Calculated properties

Compound	Symmetry	System	Functional	Remark	Result
NiVBaAs₂	I4̄m2, No. 119	-	PBEsol	without LO-TO splitting	highest phonon wavenumber at q = 0 (without LO–TO splitting) 320 cm^-1
Ga₄NP₂As	P4̄m2, No. 115	S atom occupying a P lattice site (S_P), site fraction 1/8	PBEsol	-	ΔE_sub -0.14 eV
CuSiO₃	Pmma, No. 51	Mo atom occupying a Cu lattice site (Mo_Cu), site fraction 1/6	rVV10	not the ground state; doubtful: the moment doesn't fit the electron count, so bands are partly filled on this k-mesh	net spin magnetic moment per cell 6.755 μB; maximum site-projected spin moment 1.668 μB
Be2SSe	P-4m2	Te substituting for S, 1 in 16	PET-OMat-S (machine-learned potential)	-	ΔE_sub 1.77 eV